First-principles data

According to HSE06, a vacancy–P defect pair (V_C–P_Si) in 4H-SiC (space group No. 186) (4H polytype, charge 0, spin 1/2, on the quasi-cubic site of C and the quasi-cubic site of Si, about Cs symmetry, nucleus: C with 4 Si at 1.88 to 1.91 Å, 4.76 Å from the atom with the most spin, mean of 2 alike) has a principal ¹³C hyperfine value (smallest in size) of 30.4 MHz, a principal ¹³C hyperfine value (middle in size) of 30.6 MHz, a principal ¹³C hyperfine value (largest in size) of 42.9 MHz and a core-polarization part of the isotropic ¹³C hyperfine coupling of -3.80 MHz.